Ga6SSe2Te3, two-dimensional crystal by PBE+D4 (remark: doubtful: it includes the strain energy of another functional's geometry) -> E_mix (reference: Ga2TeSe and Ga2TeS sheets of the same type) -0.135 meV per atom
GeSi2N4 (R3m), neutral Ge vacancy (4-fold site), 28-atom cell by LDA -> average outward displacement of the defect's nearest neighbors 0.134 Å, maximum host-atom displacement 0.152 Å
As3In4N (R3m) by LDA -> theoretical bandgap 0.00 eV
cubic O3SnSr (Pm-3m) by rigid-ion Morse (force field) -> G_Hill 92.95 GPa, aggregate Young's modulus Y (VRH) 232.4 GPa, elastic stiffness c11 288.3 GPa, elastic stiffness c12 88.62 GPa, elastic stiffness c44 88.62 GPa, Poisson's ratio (Voigt–Reuss–Hill average) 0.250